Calculated properties

At the level of a mean-field microkinetic model on rev-vdW-DF2 (worse than guessing on published processes), thermal atomic layer deposition of molybdenum on Mo(110) from Mo(ethylbenzene)2 with H<sub>2</sub>O as the co-reactant (doses: 10 Pa for 2 s then 100 Pa for 10 s, with 5 s purges, PhEt: ethylbenzene) (remark: this model missed its lab check; the model has no sink for the precursor's carbon, so any that stays limits growth; saturation is unsure, as dense layers rebuild the surface; self-limited growth, with solid Mo2C favoured) shows a net Mo growth per cycle (400 °C) of 0.42 atoms/nm². According to a mean-field microkinetic model on rev-vdW-DF2 (worse than guessing on published processes), thermal ALD of MoSi2 on Si-terminated tetragonal MoSi2(112) from MoH2Cp2, then Si2Cl6, then H2 (doses: 10 Pa for 2 s then 100 Pa for 10 s then 100 Pa for 10 s, with 5 s purges) (remark: this model missed its lab check; growth from the precursor alone may be false; the model has no sink for the precursor's carbon, so any that stays limits growth; some by-products' volatility is assumed; no growth of MoSi2; that may be false, as this functional puts deposition too far uphill) has a net Mo growth per cycle (100 °C) of 0.00 atoms/nm², a net Si growth per cycle (100 °C) of 0.00 atoms/nm², a net Mo growth per cycle (200 °C) of 0.00 atoms/nm² and a net Si growth per cycle (200 °C) of 0.00 atoms/nm². According to a mean-field microkinetic model on r²SCAN+rVV10//rev-vdW-DF2 (worse than guessing on published processes), thermal atomic layer deposition of Mo<sub>5</sub>Si<sub>3</sub> from MoCl<sub>5</sub> followed by SiH<sub>3</sub>CH<sub>3</sub> on the Si-terminated Mo<sub>5</sub>Si<sub>3</sub>(110) surface (doses: 10 Pa for 2 s then 100 Pa for 10 s, with 5 s purges) (remark: this model missed its lab check; some by-products' volatility is assumed; saturation is unsure, as dense layers rebuild the surface; no growth of Mo5Si3, with solid C favoured; that may be false, as this functional puts deposition too far uphill; the amount may depend on the film's assumed reach) has a net Mo growth per cycle (400 °C) of 0.00 atoms/nm² and a net Si growth per cycle (400 °C) of 0.00 atoms/nm².